Computed values

Formula & Theory & Remark & Result \\
\hline
tetragonal Sr4As2O(001) contacted by bcc Li(100) & r2SCAN+rVV10 with HSE06 band edges & this method failed a lab check: a barrier's change between two metals on one substrate & electron barrier -0.117 eV; hole barrier 1.86 eV \\
tetragonal Ga2Te5(100)/tetragonal BaTe3(100) & r2SCAN+rVV10 & - & work of separation 0.406 J/m²; shortest distance across 2.99 Å; interface dipole 0.280 eV \\